At the r²SCAN level, the V_PF complex close to the In0.5Ga0.5As(pseudomorphic)/InP(001) interface (depth in InP = 2.3 Å, relative to interface 1) (remark: one site in one model; one charge is only metastable; the same calculation in HSE06 missed its lab check) shows a Fermi level position above the In0.5Ga0.5As VBM where the stable charge state changes between +2 and +1 of 0.28 eV. According to r²SCAN, As replacing Ga near the interface between an Al2O3 overlayer and cation-terminated In0.5Ga0.5As(001) (3.1 Å inside In0.5Ga0.5As from interface 1, the cation-terminated top In0.5Ga0.5As (001) surface capped by Al2O3) (remark: one site in one model; one charge is only metastable; the same calculation in HSE06 missed its lab check) has a Fermi level position above the In0.5Ga0.5As VBM where the stable charge state changes between +2 and +1 of -0.02 eV.